First-principles data

* reaction Rh(C2H4)2(Cp)* → Rh(cyclo[CCHCHCHCH])(C2H4)2* + H* on Rh(211) precovered with 1.7 (Cp) per nm², 1.78 nm² cell: rev-vdW-DF2 (remark: the layer rearranges into a higher form than its reference, and a lower one may exist; the search may have missed a lower arrangement of the layer) breaking C-H bond distance at the TS 1.62 Å, absolute value of the transition-state imaginary frequency, frozen slab 835 cm^-1, net atomic Bader charges summed over the adsorbate in the transition state -0.46 e, ZPVE correction to the forward barrier height -0.17 eV
* (CH3)2NNH2* → CH3N(CH2)NH2* + H* step on an Ru(0001) slab with 3.1 Me-amd per nm² already adsorbed, 1.59 nm² cell, Me-amd: N,N'-dimethylacetamidinate: rev-vdW-DF2 breaking C-H bond distance at the TS 1.44 Å, absolute value of the transition-state imaginary frequency, frozen slab 957 cm^-1, net atomic Bader charges summed over the adsorbate in the transition state -0.12 e, ZPVE correction to the forward barrier height -0.15 eV